Computed values

Q: What does DFT (PBEsol) give for fluorite-type purple plague?
A: The density of states within about 0.4 eV of the Fermi level is 0.300 states/eV per atom.

Q: What does WC give for Pt on the Ti site (site 3 of 4) in titanium vanadium oxide TiVO3 (space group P1) (substituted fraction x = 1/8) (remark: not the ground state)?
A: The density of states within about 0.4 eV of the Fermi level is 0.530 states/eV per atom, the spin polarisation near the Fermi level is 43.63 %, the net spin moment of the cell is 17.11 μB and the largest spin moment on one atom is 2.067 μB.

Q: What does r2SCAN meta-GGA give for Ti6Ru5Ir (space group Immm)?
A: The density of states within about 0.4 eV of the Fermi level is 0.415 states/eV per atom.

Task: estimate the rev-vdW-DF2 result for Ti2CoCuAl4 (space group R-3m).
Answer: density of states within about 0.4 eV of the Fermi level 0.829 states/eV per atom

Task: estimate the r2SCAN meta-GGA result for a neutral Si vacancy (site 3 of 5) in Si4C (space group Imm2) (30-atom cell).
Answer: density of states within about 0.4 eV of the Fermi level 0.067 states/eV per atom

Task: estimate the OFR2 result for a neutral Mg monovacancy (site 1 of 3) in Mg-Zr-Pt compound Mg2ZrPt3 (space group P-3m1) (36-atom supercell).
Answer: density of states within about 0.4 eV of the Fermi level 0.502 states/eV per atom

Task: estimate the DFT (PBEsol) result for a neutral Mn vacancy (site 2 of 2) in Mn3CuAl4 (space group P4/mmm) (32-atom cell).
Answer: density of states within about 0.4 eV of the Fermi level 0.518 states/eV per atom, spin polarisation near the Fermi level -30.37 %, net spin moment of the cell 23.98 μB and largest spin moment on one atom 2.322 μB

Task: estimate the vdW-DF-C09 result for the yttrium iridium boride YIr3B2 (space group P6/mmm).
Answer: density of states within about 0.4 eV of the Fermi level 0.336 states/eV per atom

Task: estimate the vdW-DF3-opt2 result for a neutral Cu interstitial in lanthanum yttrium antimonide La5YSb6 (space group C2/m) (36-atom supercell).
Answer: density of states within about 0.4 eV of the Fermi level 0.177 states/eV per atom

Task: estimate the SCAN+rVV10 result for the Y-Fe-Al compound YFeAl4 (space group Pmma).
Answer: density of states within about 0.4 eV of the Fermi level 0.479 states/eV per atom

Q: What does DFT (PBEsol) give for Zn on the Mg site in Ca-Mg-Pd compound CaMg2Pd9 (space group P4/mmm) (substituted fraction x = 1/4)?
A: The density of states within about 0.4 eV of the Fermi level is 0.828 states/eV per atom.

Task: estimate the DFT (PBEsol) result for Ti11PdIr4 (space group Immm) (close pair).
Answer: density of states within about 0.4 eV of the Fermi level 1.208 states/eV per atom and interaction energy of the pair (negative for attraction) 0.834 eV

Q: What does HSE06 hybrid DFT give for Si on the In site in Sr-Mg-In compound Sr3MgIn (space group C2/c) (substituted fraction x = 1/6)?
A: The density of states within about 0.4 eV of the Fermi level is 0.562 states/eV per atom.

Task: estimate the HSE06 hybrid DFT result for Mg7Au (space group Fm-3m) (remark: doubtful).
Answer: density of states within about 0.4 eV of the Fermi level 0.441 states/eV per atom

Task: estimate the optB86b-vdW result for a neutral Ni vacancy (next to 2 Co, 4 Fe and 6 Ni) in Fe3Co2Pt3Ni4 (space group Pm) (24-atom cell).
Answer: density of states within about 0.4 eV of the Fermi level 0.929 states/eV per atom, spin polarisation near the Fermi level -45.13 %, net spin moment of the cell 29.93 μB and largest spin moment on one atom 2.924 μB

Q: What does r2SCAN+D3(BJ)-ATM+SOC give for the zirconium tantalum carbide Zr3Ta2C5 (space group C2/m)?
A: The density of states within about 0.4 eV of the Fermi level is 0.245 states/eV per atom.